DFT results

compound, symmetry, case, method, result
TaNbW2S8, -, sheet, DFT-PBE, D(E) averaged from about 0.4 eV below to about 0.4 eV above E_F 0.422 states/eV per atom
CsGaS2-mC16, C2/c, "neutral Cs vacancy, 32-atom cell", DFT-PBE, average outward relaxation of the first-neighbor shell around the defect 0.101 Å; greatest distance moved by any host atom 0.400 Å